Simulation summary

bare C54-TiSi2(001), tris(acetylacetonato)ruthenium adsorbed, 1.57 nm² cell | r2SCAN+rVV10 (remark: crowded by its periodic images; the adsorbed molecule has a nearly broken bond; the slab has a lower form) | Δμz of the cell on adsorption, with z along the outward normal and positive meaning positive end outward 0.62 e Å | adsorbate-induced work function shift -0.74 eV | ΔE_ZPE of adsorption -0.01 eV | harmonic adsorption entropy at 250 °C and 1 bar -293 J/(mol K)
TiN(100) (clean surface), reaction RuCpEt(CO)2 → Ru(C5H5)Et(CO)* + CO* (RuCpEt(CO)2 = dicarbonyl(cyclopentadienyl)(ethyl)ruthenium) at a full inhibitor layer of bis(dimethylamino)dimethylsilane (bound by SiMe2(NMe2)2 → SiC4H12N* + C2H6N*; 1.1 per nm²), 1.78 nm² cell | rev-vdW-DF2//r2SCAN+rVV10 (remark: not checked against measurements; its electronic state is in doubt) | ΔE_rxn (separated reactants → adsorbed products) 0.59 eV
a-Al2O3 with an OH site density of 7.2 sites/nm², reaction O-H* + MoO2Cl2 → O-MoO2Cl* + HCl at a full inhibitor layer of trimethoxy(phenyl)silane (bound by SiPh(OMe)3 + H* → SiC8H11O2* + CH4O; 1.8 per nm²), 1.11 nm² cell, gas at 10 Pa | transition-state theory on HSE06-D3(BJ)//r2SCAN+rVV10 (remark: not checked against measurements; one patch of a glass that a learned potential made; the slab has a lower form; with estimated vibrations) | lg(r_net / s⁻¹) per site, competing pathways excluded, T = 250 °C -1.4 | lg(r_net / s⁻¹) per site, competing pathways excluded, T = 400 °C -1.4 | lg(r_net / s⁻¹) per site, competing pathways excluded, T = 550 °C -1.3
dimerized Si(100)-(2×1) slab bearing one NH2 per dimer along one side of the row and one H per dimer along the other, reaction Si-H* + MoCl5 → Si-Cl* + MoHCl4, 1.18 nm² cell | optB88-vdW//r2SCAN+rVV10 (remark: r2SCAN+rVV10 missed its lab check on barriers) | ETS − E(separated reactants) -0.70 eV
a-HfO2 with an OH site density of 6.7 sites/nm², reaction [C2H5O]* + Hf(NEtMe)4 → NEtMe* + [C2H5O]Hf(NEtMe)3 (Hf(NEtMe)4 = tetrakis(ethylmethylamido)hafnium) at a full inhibitor layer of ethanol (bound by EtOH + OH* → C2H5O* + H2O; 5.9 per nm²), 1.19 nm² cell, gas at 10 Pa | transition-state theory on HSE06-D3(BJ)//r2SCAN+rVV10 (remark: not checked against measurements; crowded by its periodic images; from a constrained structure, not a true saddle; one patch of a glass that a learned potential made; with estimated vibrations) | lg(r_net / s⁻¹) per site, competing pathways excluded, T = 150 °C -33.0 | lg(r_net / s⁻¹) per site, competing pathways excluded, T = 250 °C -28.1 | lg(r_net / s⁻¹) per site, competing pathways excluded, T = 350 °C -24.7
amorphous WO3 with 4.1 OH/nm² (model of the native oxide on W), reaction O-H* + Ru(PhEt)(Et-chd) → O-Ru(Et-chd)(PhEt·H)* (Ru(PhEt)(Et-chd) = (1-ethyl-1,4-cyclohexadiene)(ethylbenzene)ruthenium), 1.46 nm² cell, gas at 10 Pa | transition-state theory on r2SCAN+rVV10 (remark: this method missed its lab check on sticking probabilities; a lower path may exist; an electron probably moves on adsorption; crowded by its periodic images; one patch of a glass that a learned potential made; the adsorbed molecule is an ion; with estimated vibrations) | log10 of the forward prefactor in s⁻¹ at 250 °C, with the adsorbed state as the initial state 12.4 | base-10 logarithm of the unimolecular rate constant from the adsorbed state in s⁻¹ at 250 °C 5.4
a-SiO2 with an OH site density of 4.1 sites/nm², (tert-butylimido)tris(dimethylamido)tantalum adsorbed on a full inhibitor layer of (dimethylamino)trimethylsilane (bound by SiMe3(NMe2) + H* → SiC3H9* + C2H7N; 2.8 per nm²), 1.45 nm² cell | ωB97M-V//r2SCAN+rVV10 (remark: not checked against measurements; one patch of a glass that a learned potential made; the slab has a lower form) | adsorption energy for molecular (undissociated) adsorption, negative if favourable -0.79 eV
bare tungsten(110), reaction [C4H9S]* + HfCp2Me2 → Me* + [C4H9S]Hf(C5H5)2Me (HfCp2Me2 = bis(cyclopentadienyl)dimethylhafnium) at a full inhibitor layer of butanethiol (bound by BuSH → C4H9S* + ½ H2; 6.1 per nm²), less one molecule per cell,, 1.48 nm² cell, gas at 10 Pa | transition-state theory on r2SCAN+rVV10 (remark: not checked against measurements; from a constrained structure, not a true saddle; the reference layer relaxed to a lower form; with estimated vibrations) | log10 of the forward prefactor in s⁻¹ at 250 °C, with the adsorbed state as the initial state 10.0 | base-10 logarithm of the unimolecular rate constant from the adsorbed state in s⁻¹ at 250 °C -34.1
amorphous Si2N2O functionalized with NH2 at 1.7/nm², OH at 3.4/nm² and NH at 3.4/nm², (1-ethyl-1,4-cyclohexadiene)(ethylbenzene)ruthenium adsorbed, 1.18 nm² cell | rev-vdW-DF2//r2SCAN+rVV10 (remark: not checked against measurements; one patch of a glass that a learned potential made; the slab has a lower form) | adsorption energy for molecular (undissociated) adsorption, negative if favourable -0.84 eV
amorphous MoO3 with 4.1 OH per nm² (a model of molybdenum's native oxide), reaction O-[C3H9Si]* + MoCl5 → O-MoCl4* + [C3H9Si]Cl at a full inhibitor layer of (dimethylamino)trimethylsilane (bound by SiMe3(NMe2) + H* → SiC3H9* + C2H7N; 2.7 per nm²), 1.46 nm² cell | HSE06-D3(BJ)//r2SCAN+rVV10 (remark: not checked against measurements; an unconfirmed saddle; one patch of a glass that a learned potential made) | ETS − E(separated reactants) 1.98 eV | Ea from the adsorbed state 2.33 eV
bare ruthenium(0001), reaction [C9H15N2]* + Ru(EtCp)2 → EtCp* + [C9H15N2]Ru(EtCp)* (Ru(EtCp)2 = bis(ethylcyclopentadienyl)ruthenium) at a full inhibitor layer of 1,3-diisopropylimidazol-2-ylidene (bound by IiPr → C9H15N2* + ½ H2; 1.9 per nm²), 1.57 nm² cell, gas at 10 Pa | transition-state theory on r2SCAN+rVV10 (remark: not checked against measurements; from a constrained structure, not a true saddle; with estimated vibrations) | log10 of the forward prefactor in s⁻¹ at 250 °C, with the adsorbed state as the initial state 12.8 | base-10 logarithm of the unimolecular rate constant from the adsorbed state in s⁻¹ at 250 °C -46.8
amorphous Si3N4 with 4.3 NH2 and 4.3 NH per nm², reaction [C9H21NO3Si]H* + Ru(EtCp)2 → [C9H21NO3Si]Ru(EtCp)* + EtCpH (Ru(EtCp)2 = bis(ethylcyclopentadienyl)ruthenium) at a full inhibitor layer of (3-aminopropyl)triethoxysilane (bound by APTES → SiC9H22NO3* + H*; 1.7 per nm²), 1.16 nm² cell | rev-vdW-DF2//r2SCAN+rVV10 (remark: not checked against measurements; a spectator ligand has slipped on or left its metal; its edge-sharing tetrahedra may be unusually reactive; one patch of a glass that a learned potential made; the reference layer relaxed to a lower form; the slab has a lower form) | ΔE_rxn (separated reactants → adsorbed products) 2.49 eV
bare tantalum(110), MoCl5 adsorbed on a full inhibitor layer of aniline (bound by aniline → C6H6N* + ½ H2; 2.4 per nm²), 1.23 nm² cell | transition-state theory on rev-vdW-DF2//r2SCAN+rVV10 (remark: not checked against measurements; the adsorbed precursor is ionized, so this holds only at about one per cell; with estimated vibrations) | Arrhenius E_des for intact molecular desorption at 400 °C 1.87 eV | log10 of the molecular desorption rate constant in s⁻¹ at 250 °C -1.2 | log10 of the molecular desorption rate constant in s⁻¹ at 400 °C 2.9 | log10 of the molecular desorption rate constant in s⁻¹ at 550 °C 5.4
bare Cu(111), RuO4 adsorbed on a full inhibitor layer of butyl(dimethylamino)dimethylsilane (bound by SiMe2(nBu)(NMe2) → SiC8H20N* + ½ H2; 1.3 per nm²), less one molecule per cell,, 1.48 nm² cell | rev-vdW-DF2//r2SCAN+rVV10 (remark: not checked against measurements; a better pose may have been missed) | adsorption energy for molecular (undissociated) adsorption, negative if favourable -2.80 eV
hydroxylated monoclinic ZrO2(-111), with 4.5 bridging OH per nm², carrying the product of Ru(dmbd)(CO)3 → Ru(dmbd)(CO)2* + CO, reaction Ru(dmbd)(CO)2* + H2 → Ru(dmbd)(CO)2(H2) (which leaves the surface), 1.33 nm² cell | r2SCAN+rVV10 | partial charge of the reacting O atom at the transition state from Bader analysis -1.27 e | partial charge of the reacting Ru atom at the transition state from Bader analysis 0.80 e
bare cubic TaN(100), distorted, reaction MoCl5 → MoCl4* + Cl*, 1.54 nm² cell, gas at 10 Pa | transition-state theory on optB88-vdW//r2SCAN+rVV10 (remark: r2SCAN+rVV10 missed its lab check on sticking probabilities; from a constrained structure, not a true saddle; includes a rearrangement of the surface; its electronic state is in doubt; the ideal slab's distortion is peculiar to this cell; with estimated vibrations) | Ea(from adsorbed state, 250 °C) in the Arrhenius rate law 0.79 eV | base-10 logarithm of the unimolecular rate constant from the adsorbed state in s⁻¹ at 250 °C 5.0
amorphous RuO2 film on Ru(0001) bearing 3.8 OH/nm² (model of the native oxide on Ru), reaction Hf(MeCp)2Me2 → Hf(MeCp)2Me* + Me* (Hf(MeCp)2Me2 = dimethylbis(methylcyclopentadienyl)hafnium), 1.57 nm² cell, gas at 10 Pa | transition-state theory on rev-vdW-DF2//r2SCAN+rVV10 (remark: this method missed its lab check on sticking probabilities; its electronic state is in doubt; no saddle was found; one patch of a glass that a learned potential made) | log₁₀ of the forward reaction rate per surface site (s⁻¹) at 250 °C, back reaction ignored 4.1
bare molybdenum(110), reaction MoOF4 → MoOF3* + F* at a full inhibitor layer of acetic acid (bound by AcOH → C2H3O* + O* + ½ H2; 3.9 per nm²), 1.54 nm² cell, gas at 10 Pa | transition-state theory on rev-vdW-DF2//r2SCAN+rVV10 (remark: not checked against measurements; the product can fall back, so it assumes a further step that takes 1 s; with estimated vibrations) | lg(r_net / s⁻¹) per site, competing pathways excluded, T = 250 °C -3.0 | lg(r_net / s⁻¹) per site, competing pathways excluded, T = 400 °C -5.3 | lg(r_net / s⁻¹) per site, competing pathways excluded, T = 550 °C -6.7
amorphous InGaZnO4 with 6.9 OH per nm², reaction [C6H6N]* + Ru(tmm)(CO)3 → [C6H6N]Ru(tmm)(CO)2* + CO (Ru(tmm)(CO)3 = tricarbonyl(trimethylenemethane)ruthenium) at a full inhibitor layer of aniline (bound by aniline + OH* → C6H6N* + H2O; 4.3 per nm²), less one molecule per cell,, 1.16 nm² cell, gas at 10 Pa | transition-state theory on optB88-vdW//r2SCAN+rVV10 (remark: not checked against measurements; a higher saddle may lie on the way; a spectator ligand has slipped on or left its metal; one patch of a glass that a learned potential made; the slab has a lower form; with estimated vibrations) | lg(r_net / s⁻¹) per site, competing pathways excluded, T = 150 °C -28.9 | lg(r_net / s⁻¹) per site, competing pathways excluded, T = 250 °C -23.5 | lg(r_net / s⁻¹) per site, competing pathways excluded, T = 350 °C -19.8